DFT results

At the r2SCAN level, an O atom (neighbours Ga at 1.86 Å (which has 5 O), Ga at 1.87 Å (4 O), Ga at 1.90 Å (4 O); 2.38 Å from the defect) at an O vacancy holding one H (charge +1; as H on metal; the missing O was bonded to 4 Ga; nearest metals Ga at 1.8 Å, Ga at 2.1 Å, Ga at 2.2 Å, Ga at 2.3 Å and Ga at 3.4 Å) in amorphous Ga2O3 (remark: such values missed their lab check; a learned potential made the glass) shows a ¹⁷O NMR quadrupolar coupling parameter C_Q of 7.37 MHz and an electric field gradient asymmetry parameter of 0.13.

At the r2SCAN level, an O atom (bonded to 2 In and 1 Ga; 2.60 Å from the defect) at an O vacancy (charge +2; the missing O was bonded to 2 In, 1 Ga and 1 Zn; nearest metals Ga at 2.3 Å, In at 2.3 Å, In at 2.5 Å, Zn at 2.7 Å and In at 3.6 Å) in non-crystalline In–Ga–Zn oxide with [In]:[Ga]:[Zn] = 4:1:1 (remark: such values missed their lab check; a learned potential made the glass; includes a lasting rearrangement of the glass) shows a ¹⁷O NMR quadrupolar coupling parameter C_Q of 4.94 MHz and an electric field gradient asymmetry parameter of 0.57.

According to HSE06 on r2SCAN geometries, an O atom (bonded to 2 In and 1 Ga at 1.90 to 2.12 Å) in low-density amorphous InGaZnO4 (4.75 g/cm³) (defect-free, quenched sample 4) (remark: such values missed their lab check; a learned potential made the glass) has a ¹⁷O NMR quadrupolar coupling parameter C_Q of 5.90 MHz.

According to LAK on r2SCAN geometries, an O atom (bonded to 4 Zn at 1.98 to 2.14 Å) in non-crystalline In–Ga–Zn oxide with [In]:[Ga]:[Zn] = 1:1:4 (defect-free, quenched sample 3) (remark: such values missed their lab check; a learned potential made the glass) has a ¹⁷O NMR quadrupolar coupling parameter C_Q of -3.35 MHz.

At the LAK on r2SCAN geometries level, an O atom (bonded to 1 In and 2 Ga; 3.10 Å from the defect) at interstitial H (charge -1; as H on metal; nearest metals In at 1.9 Å, In at 2.0 Å, Zn at 2.5 Å, Ga at 2.7 Å and Zn at 3.1 Å) in amorphous In-Ga-Zn oxide (In:Ga:Zn = 2:2:1) (remark: such values missed their lab check; a learned potential made the glass; usually not the lowest form at this charge; includes a lasting rearrangement of the glass; the sign means little, as η is near 1) shows a ¹⁷O NMR quadrupolar coupling parameter C_Q of -3.91 MHz.

According to LAK on r2SCAN geometries, an O atom (bonded to 2 Ga and 1 Zn; 2.81 Å from the defect) at an O vacancy holding one H (charge -1; as H on metal; the missing O was bonded to 2 Ga and 1 Zn; nearest metals Zn at 1.2 Å, Ga at 1.8 Å, Ga at 2.2 Å, Zn at 3.1 Å and Zn at 3.6 Å) in amorphous In-Ga-Zn oxide (In:Ga:Zn = 1:3:2) (remark: such values missed their lab check; a learned potential made the glass; metals trap two of the electrons, and in HSE06 such forms are almost never as stable as charge +1; includes a lasting rearrangement of the glass) has a ¹⁷O NMR quadrupolar coupling parameter C_Q of 5.62 MHz.

According to HSE06 on r2SCAN geometries, an O atom (bonded to 2 In and 2 Zn; 2.57 Å from the defect) at an O vacancy holding one H (charge -1; as H on metal; the missing O was bonded to 1 In and 3 Zn; nearest metals Zn at 1.8 Å, Zn at 2.1 Å, In at 2.2 Å, Zn at 2.4 Å and Zn at 3.3 Å) in a-In-Zn-O (cation ratio In:Zn = 1:1) (remark: such values missed their lab check; a learned potential made the glass; it may ionize in a larger cell; metals trap two of the electrons, and in HSE06 such forms are almost never as stable as charge +1) has a ¹⁷O NMR quadrupolar coupling parameter C_Q of 1.85 MHz.

According to HSE06 on r2SCAN geometries, an O atom (bonded to 1 In, 1 Ga and 2 Zn; 2.66 Å from the defect) at interstitial H (charge +1; as a hydroxyl; nearest metals In at 2.6 Å, In at 2.6 Å, In at 2.7 Å, Ga at 2.8 Å and Ga at 2.9 Å) in non-crystalline In–Ga–Zn oxide with [In]:[Ga]:[Zn] = 3:1:2 (remark: such values missed their lab check; a learned potential made the glass) has a ¹⁷O NMR quadrupolar coupling parameter C_Q of 2.51 MHz.

At the HSE06 on r2SCAN geometries level, an O atom (bonded to 4 In; 2.59 Å from the defect) at an O vacancy (charge 0; the missing O was bonded to 2 In and 2 Zn; nearest metals In at 2.1 Å, Zn at 2.1 Å, Zn at 2.6 Å, In at 3.2 Å and In at 3.5 Å) in non-crystalline In–Ga–Zn oxide with [In]:[Ga]:[Zn] = 4:2:3 (remark: such values missed their lab check; a learned potential made the glass; it may ionize in a larger cell; includes a lasting rearrangement of the glass) shows a ¹⁷O NMR quadrupolar coupling parameter C_Q of -3.70 MHz.